Calculated properties

According to r²SCAN+rVV10, a surface Ta atom (bonded to 5 N, and to C of the adsorbate; 0.7 Å below the adsorbate-free surface's top heavy atom) beside reacted hexafluorobutadiene (split into C4F2 (on N and Ta) and 4 × F (on Ta)) on distorted cubic TaN(100) without adsorbates (adsorbate coverage of 0.65 per nm²) (remark: the thin slab distorts; the surface is metastable, as it has a lower form; other products may be lower) has a shortest bond length Ta-N of 2.21 Å, a longest bond length Ta-N of 2.28 Å and a bond length Ta-C (to the adsorbate) of 2.13 Å.